formula & symmetry & system & functional & remark & result \\
\hline
ScAl & #221 & free-standing 2.87 nm thick (100) film, 17 atomic layers thick, Al-terminated top and bottom, current in the [011] direction at 300 K & r2SCAN meta-GGA & not checked against measurements & Sharvin conductance per unit width with EF shifted by -0.2 eV 15.8 G₀/nm; Sharvin conductance per unit width with EF shifted by -0.1 eV 15.2 G₀/nm; Sharvin conductance per unit width with EF shifted by +0.1 eV 13.8 G₀/nm; Sharvin conductance per unit width with EF shifted by +0.2 eV 13.9 G₀/nm \\
N vacancy with added H near the Al2O3/GaN(0001) interface & - & in the GaN, 1.5 Å away from interface 1 with Al2O3, gallium face (0001) & HSE06 hybrid DFT & one site in one model; its depth differs with its charge & net spin moment, q = 0 0.00 μ_B; d(H–Ga), shortest bond of the H atom, q = 0 1.658 angstrom; intrinsic atomic orbital (IAO) partial charge of H in charge state 0 -0.18 e \\
2H-MoS2 & - & C–Re complex (C_S–Re_Mo), 2H polytype, at the measured lattice, charge 0, Cs symmetry, atom: the defect's C, with 1 Re and 2 Mo as neighbours & r2SCAN meta-GGA & - & Einstein frequency along the stiffest axis (all other atoms fixed) 587 cm⁻¹; Einstein-oscillator wavenumber ν̃_E for one atom vibrating along its second-stiffest axis in an otherwise rigid lattice 583 cm⁻¹; single-atom vibrational frequency in the softest direction with all other atoms frozen 564 cm⁻¹ \\
the gas-phase oxidative addition Mo(CH2CHCHCH2)2 + H2O → MoH(CH2CHCHCH2)2(OH) & - & - & ωB97X-D3(BJ) & - & Hirshfeld charge on Mo in the product 0.57 e \\
C-type Y2O3 & - & Sb atom occupying an Y lattice site (Sb_Y), 6-fold O-coordinated Y site, mean distance 2.28 Å, total magnetic moment 1 μB for q = -1 and 0 μB for q = -2 & r²SCAN + one-dimensional multiphonon theory with HSE06 coupling & one charge is never the lowest (negative U); such values missed their lab check badly, and real capture can be far faster & electron-capture cross section of the -1 charge state at 300 K, direct multiphonon process 2.2e-17 cm² \\
theta-Al2O3 & - & Si–Si complex (Si_Al–Si_Al), charge +1, spin 1/2, on the Al site with 4 O at a mean 1.77 Å and the Al site with 4 O at a mean 1.77 Å, about Cs symmetry, nucleus: O with 1 Si at 1.71 Å and 3 Al at 2.00 to 2.06 Å, 1.71 Å from the atom with the most spin, mean of 2 alike & HSE06 hybrid DFT & this charge is never the stable one & ¹⁷O hyperfine coupling (Axx + Ayy + Azz)/3 -64.8 MHz; ¹⁷O dipolar hyperfine coupling T (A∥ = a_iso + 2T) -7.29 MHz; ¹⁷O NQCC -3.40 MHz; asymmetry parameter η 0.34; atomic spin population (Voronoi partitioning) 0.056 electrons; Ns↑ − Ns↓ in the atom's PAW sphere 0.007 electrons \\
the reaction Pt(CH3)3(Cp)* + O* → Pt(cyclo[CCHCHCHCH])(CH3)3* + OH* on Pt(111) & - & - & harmonic transition-state theory on rev-vdW-DF2 & this method missed its lab check on barriers; an adsorbate's ring lies on the surface, and has nearly left its metal; a pose with a barely broken bond is lower & lg(k_rev/s⁻¹) at 300 °C, site-normalised, unit coverages -7.0 \\
ordered inverse spinel Zn2SnO4 & #91 & La atom occupying a Sn lattice site (La_Sn) & r²SCAN with HSE06 band edges + a polaron self-interaction correction & less sure for a partly filled d or f shell; the host's gap may be too narrow; this method missed its lab check & (-/0) charge transition level above the VBM 0.98 eV; (-/0) charge transition level below the CBM 2.29 eV \\
amorphous oxide with a metal composition of In:Ga:Zn = 1:3:6 & - & Zn atom (with a share of the trapped electrons; neighbours O at 1.93 and 1.98 Å; nearest metal Zn at 2.47 Å; 1.63 Å from the defect) at an O vacancy with one H 4.2 Å away (charge -1; as H on metal; the missing O was bonded to 1 Ga and 3 Zn; the metals nearest to the vacant site are Zn at 1.4 Å, Zn at 1.4 Å, Zn at 1.6 Å, Zn at 3.4 Å and Zn at 3.4 Å) & HSE06 on r²SCAN geometries & such values missed their lab check; a learned potential made the glass; metals trap two of the electrons, and in HSE06 such forms are almost never as stable as charge +1 & C_Q(⁶⁷Zn) 46.0 MHz; electric field gradient asymmetry parameter 0.38 \\
F_O defect in a-In-Ga-Zn-O with a cation ratio of In:Ga:Zn = 5:1:6 & - & on a fourfold-coordinated O site with Zn (2.02, 2.03 Å) and In (2.17, 2.19 Å) neighbors in the defect-free host & HISS & a learned potential made the glass; not checked against measurements; one site in one model & Fermi level, counted upwards from the conduction band minimum, at which the ion takes two electrons and parts into a neutral O vacancy and a distant ion (charge +1) 0.76 eV \\
zinc-blende ZnS(110), with one H2S for each top Zn, a third of them split into SH and H & - & band of the S-H stretch of weakly hydrogen-bonded SH2 bonded to Zn (the 3rd highest in wavenumber of 3 such; 2 modes per cell) at the reacting site before the step S-H* + SiMe3(NMe2) → S-SiMe3* + HNMe2, 1.2 nm² cell & DFT (PBEsol) & - & d_avg of the bonds involved in the stretching mode 1.392 angstrom \\
β-Si3N4(0001) (NH2: 6.0 nm⁻², NH: 6.0 nm⁻²) & - & band of the N-H stretch of hydrogen-bonded NH bonded to two Si (one mode per cell) at the reacting site after the step N-H* + HfI4 → N-HfI3* + HI, 1.5 nm² per periodic cell & r²SCAN+rVV10 & not checked against measurements; the product may have lower forms & IR intensity per cell with the field normal to the surface 36 km/mol \\
gaseous W(O)H2 & - & name: dihydridooxotungsten & binary-encounter-Bethe (BEB) theory on G0W0 levels//ωB97X-D3(BJ) & not checked against measurements & maximum total electron-impact ionization cross section 7.75 Å²; electron ionization (EI) cross-section peak energy 73 eV \\
Co(0001) (clean surface) & - & surface Co atom (bonded to 9 Co, and to Si of the adsorbate; level with the adsorbate-free surface's top heavy atom; one of 3 alike) beside the adsorbed product of the step SiHMe3 → SiMe3* + H*, at a coverage of 1.19/nm² & r²SCAN on r²SCAN+rVV10 geometries & the product may have lower forms & ground-state q_Bader(Co) -0.02 e; Bader atomic charge q(Co) in the core-hole final state, hole charge counted -0.11 e; ground-state local spin moment of Co 1.78 μ_B; site-resolved Co spin moment after core-hole creation 0.46 μ_B \\
an N dangling bond (backed by two Si) with added H near the interface of Si3N4 on the polar faces of GaN & - & 2.7 Å into the amorphous Si3N4 from interface 1, the Ga face, (0001), of GaN against Si3N4 & r2SCAN meta-GGA & one site in one model; the carrier is trapped on other atoms nearby; a lower structure may be missing; a form with H as a separate proton is probably lower; not checked against measurements & binding energy with respect to atomic H (positive = exothermic binding), q = 0 → 0 4.71 eV; H binding energy Eb (free-atom reference, EF at the GaN VBM, positive = bound) 4.71 eV \\
NiSi2 & #225 & neutral vacancy on the Si sublattice (V_Si), referenced to elemental Si & r2SCAN meta-GGA & not checked against measurements & formation energy 0.25 eV \\
Cu(100) with one top-layer Cu atom replaced by Mn & - & - & rev-vdW-DF2 & this method missed its lab check on pure metals & E_sub (vs. free Mn atom and solid Cu) -3.35 eV; segregation energy E_seg with respect to the same type of site at a depth of 5.4 Å (negative if this site is favoured) 0.10 eV \\
CH3CHCH adsorbed on Al-terminated D023-ZrAl3(110) & - & - & r²SCAN+rVV10//rev-vdW-DF2 & the same calculation in rev-vdW-DF2 missed its lab check & E_form using CH4 gas and H2 gas as references 2.54 eV \\
hcp Ru (21-31) twin boundary, Cl segregant & - & one solute per 0.93 nm² of boundary area & r2SCAN meta-GGA & only its sign was checked against measurements; the host has moments that may be an artifact & change in ideal work of separation per segregant atom, Rice-Wang thermodynamic model, segregant at its most favourable site on either fracture surface (negative if embrittling) -4.23 eV; work of separation with solute minus that without, per area (solute at the most stable site of either fracture surface) -0.73 J/m2 \\
amorphous oxide with a metal composition of In:Ga:Zn = 2:1:2 & - & O atom (neighbours Zn at 1.95 Å (which has 5 O), In at 2.04 Å (5 O), In at 2.10 Å (4 O); 2.86 Å from the defect) at an O vacancy holding one H (charge 0; as H on metal; the missing O was bonded to 2 In and 1 Zn; nearest metals Zn at 1.8 Å, In at 2.2 Å, In at 2.3 Å, Zn at 2.9 Å and Ga at 3.5 Å) & r2SCAN meta-GGA & a learned potential made the glass; it may ionize in a larger cell; this form is never the stable one in HSE06 & Ns↑ − Ns↓ in the atom's PAW sphere 0.007 electrons; p component of the local spin magnetization in the PAW sphere 0.077 electrons \\
polar o-HfO2 with 12.5% of the cations replaced by Y and 3.12% of the O sites left vacant as compensation & - & epitaxially strained to the (111) plane of the polar phase at +2% biaxial strain, in its own lowest-energy orientation, single Hf28Y4O62 SQS & r²SCAN+rVV10 & - & average Bader charge per Y atom 2.25 e; average Bader charge per Hf atom 2.73 e; average Bader charge per O atom -1.38 e \\
ZnF2(110) & - & ligand transfer F* + AlCl(CH3)2 → CH3* + AlFCl(CH3), which hands CH3 to a top Zn atom (originally bonded to 5 F; already with 1 CH3 in place of as many F), 1.65 nm² cell & HSE06-D3(BJ)//r²SCAN+rVV10 & r2SCAN+rVV10 missed its lab check on barriers; a higher saddle may lie on the way; a lower path may exist; the barrier may be largely the molecule's release from another site & activation energy Ea, referenced to the adsorbed state 1.55 eV; ETS relative to the separated reactants -0.60 eV; transition-state energy relative to the adsorbed products 0.58 eV \\
monoclinic ZrO2 & #14 & C–Sc complex (C_O–Sc_Zr), ground-state configuration in each charge state & r2SCAN meta-GGA & the supercell may bias an open shell's anisotropy; not checked against measurements & min eig(Pij), elastic dipole tensor, q = +1, EF − E_VBM = 0 (positive for expansion) -0.1 eV; second-largest principal value of the elastic dipole tensor Pij at q = +1 with the Fermi level at the valence band edge (positive sign for expansion) 2.5 eV; maximum eigenvalue of the elastic dipole tensor Pij for q = +1 and EF = E_VBM (positive = expansive) 7.8 eV \\
CH3CH(CH3)NCHCNCH(CH3)CH3 adsorbed on Co/Si-terminated CoSi2(110) & - & - & rev-vdW-DF2 & - & net Bader charge of the adsorbate -1.80 e; Δφ on adsorption at 1.62 nm² per adsorbate -0.95 eV; highest harmonic wavenumber of the adsorbate 3116 cm⁻¹ \\